Simulation summary

When a vacancy of Si next to interstitial F in 4H-SiC (P63mc) (4H polytype, charge 0, spin 3/2, on the hexagonal site of Si, about Cs symmetry) is calculated with PBEsol on HSE06 geometries (remark: such values missed their lab check; a state with opposed spins is lower; not HSE06's ground state; not corrected for spin contamination; values under 150 MHz may be the supercell's), the zero-field splitting D (spin-spin part only) is 1147 MHz and the size of the zero-field splitting E (spin-spin part only) is 11 MHz.
We ran DD-PBE0 on HSE06 geometries on the V_C-V_C complex in diamond (C) (q = 0, S = 1, approximate C2 symmetry) (remark: such values missed their lab check; the ground state is unsure; may be spin-contaminated; not corrected for spin contamination) and found that its zero-field splitting D (spin-spin part only) is 3706 MHz and its size of the zero-field splitting E (spin-spin part only) is 347 MHz.